rev-vdW-DF2 gives MnS2 in P-3m1, No. 164 a density of states within about 0.2 eV of the Fermi level of 0.507 states/eV per atom, a mean Fermi velocity of 2.501 10⁵ m/s, a spin polarisation near the Fermi level of -25.32 %, a largest spin moment on one atom of 2.734 μB, a magnetocrystalline anisotropy (positive for an easy axis) of -0.033 meV/atom and a magnetocrystalline anisotropy per volume (positive for an easy axis) of -0.312 MJ/m³. Measurements on MnS2 (pyrite, Pa-3) find an ordered moment of 5 μB (for Mn). r²SCAN predicts that In5GaP6 in P3m1, No. 156 (under biaxial strain of +2% in the (0001) plane) has a volume of 25.6 Å³/atom. LDA predicts that CrB2 in R-3m, No. 166 has a density of states within about 0.2 eV of the Fermi level of 0.397 states/eV per atom. r2SCAN+rVV10 gives WSTe in P2/m a density of states within about 0.2 eV of the Fermi level of 0.337 states/eV per atom, a shear modulus (Hill average) of 37.61 GPa, a Young's modulus (Hill average) of 88.87 GPa and a Poisson's ratio (Hill average) of 0.181. r²SCAN gives mu-phase Ta7Ni6 a lattice constant a of 4.897 Å, a lattice constant c of 26.76 Å, a density of 14.51 g/cm³ and a mean distance to the nearest neighbour of 2.555 Å. MVS predicts that Ba5Sb2OS in P4/mmm has a hole mass (harmonic mean over directions) of 0.340 m_e. GGA-PBEsol predicts that AgHgSI in Pmma (+2.4% biaxial strain in the (001) plane) (remark: doubtful: it relaxed to a cell whose proportions differ from the given one's by over 8%) has a mean electron effective mass of 0.27 m_e. LDA predicts that PtCo2Cu2Al5 in C2/m, No. 12 (remark: doubtful: it includes the strain energy of another functional's geometry) has a formation energy of -0.52 eV/atom. vdW-DF2 predicts that P2O3 in P21/m (remark: doubtful) has a hole mass (harmonic mean over directions) of 2.901 m_e. r2SCAN+rVV10 predicts that ZrPt2S2Se4 in P3m1, No. 156 (remark: doubtful: it includes the strain energy of another functional's geometry) has a formation energy of -0.87 eV/atom. GGA-PBEsol gives La3TiSb5 in P63/mcm (remark: doubtful) a density of states within about 0.4 eV of the Fermi level of 0.455 states/eV per atom. HSE gives InAl2NAs2 in P3m1, No. 156 (same cell size and shape as InGa2NAs2) a density of states within about 0.4 eV of the Fermi level of 0.063 states/eV per atom. HSE predicts that InB2N2P in P3m1, No. 156 (remark: doubtful: it includes the strain energy of another functional's geometry) has a formation energy of 0.02 eV/atom. GGA-PBEsol gives Ni6Al5Ge in Cmmm a density of 6.578 g/cm³, a mean distance to the nearest neighbour of 2.467 Å, a lattice constant a of 4.046 Å, a lattice constant b of 12.15 Å, a lattice constant c of 5.747 Å and a mean distance from the Ni site to its 14 nearest neighbours of 2.647 Å. SCAN+rVV10 predicts that Cs2GeClBr3 in Immm, No. 71 has a hole mass (harmonic mean over directions) of 0.175 m_e. GGA-PBEsol gives Ca2OPo in P4/nmm, No. 129 an elastic constant C33 of 93.80 GPa, an elastic constant C44 of 17.02 GPa and a Poisson's ratio (Hill average) of 0.299.